Simulation summary

We ran r2SCAN+U+rVV10 on monoclinic NaHgMnCl5 (space group No. 15) and found that its electron effective mass at 5° from [10−1] is 0.52 mₑ, its conduction-band effective mass along b is 0.71 mₑ and its electron effective mass at 9° from [101] is 0.74 mₑ.
When Ba2CuP2 (space group C2/m) is calculated with r2SCAN+rVV10, the Drude plasma energy ħΩ_p is 0.34 eV, the √⟨v_F²⟩ is 2.26 ×10⁵ m/s, the minimum plasma frequency is 0.21 eV, the largest principal value of ωp is 0.48 eV and the product of resistivity and electron mean free path along the most favourable axis is 589 ×10⁻¹⁶ Ω m².
We ran r²SCAN on Fe3Ir (space group Immm) and found that its bulk elastic modulus is 213 GPa.
We ran r²SCAN on orthorhombic Sc3Fe2Si3 (space group No. 63) and found that its Vzz(Fe) is 3.26 ×10²¹ V/m² and its asymmetry parameter η of the Fe EFG tensor is 0.07.